Calculated properties

* loss of Cl⁻ from MoF$_{3}$Cl$_{2}$ on gas-phase electron attachment to leave neutral MoF$_{3}$Cl: r2SCAN-D4//ωB97X-D3(BJ) (remark: not checked against measurements) reaction threshold energy from thermochemistry at 0 K -0.79 eV
* gas-phase ion-pair formation e⁻ + GaMeBr2 → GaBr2⁻ + CH3⁺ + e⁻: CCSD(T)//ωB97X-D3(BJ) (remark: not checked against measurements) reaction threshold energy from thermochemistry at 0 K 9.80 eV
* gas-phase dissociative ionization e⁻ + SnMeEt → SnEt⁺ + CH3 + 2 e⁻: ωB97M-V//ωB97X-D3(BJ) (remark: not checked against measurements) reaction threshold energy from thermochemistry at 0 K 9.04 eV
* gas-phase dissociative ionization e⁻ + In(OEt) → In⁺ + OEt + 2 e⁻: PBE0-D3(BJ)//ωB97X-D3(BJ) (remark: not checked against measurements; a structure keeps a stray imaginary mode) reaction threshold energy from thermochemistry at 0 K 9.03 eV
* the gas-phase ion-pair formation e⁻ + SbHCl → SbCl⁺ + H⁻ + e⁻: CCSD(T)//ωB97X-D3(BJ) (remark: not checked against measurements) reaction threshold energy from thermochemistry at 0 K 10.14 eV
* gas-phase ion-pair formation e⁻ + ZnCl(NMe2) → Zn(NMe2)⁺ + Cl⁻ + e⁻: r2SCAN-D4//ωB97X-D3(BJ) (remark: not checked against measurements) reaction threshold energy from thermochemistry at 0 K 8.13 eV
* NCO⁻ formation from Sc(NCO)$_{3}$ by gas-phase DEA with loss of neutral Sc(NCO)$_{2}$: B2GP-PLYP-D3(BJ)//ωB97X-D3(BJ) (remark: not checked against measurements) reaction threshold energy from thermochemistry at 0 K 1.83 eV
* gas-phase dissociative electron attachment e⁻ + MoCpMe(CO) → MoMe(CO) + Cp⁻: ωB97M-V//ωB97X-D3(BJ) (remark: not checked against measurements; a ground state's spin is unsure) reaction threshold energy from thermochemistry at 0 K 2.11 eV